First-principles data

Task: estimate the rev-vdW-DF2 result for surface decomposition of MoO2(acac)2* to MoO(acac)2* + O* on Mo(110) bearing 14.3 Zn adatoms per nm² (1.75 nm² cell, acac: acetylacetonate) (remark: this method missed its lab check on clean surfaces' barriers).
Answer: transition-state energy relative to the adsorbed reactant 1.34 eV and saddle-point energy with respect to the gaseous reactant -0.33 eV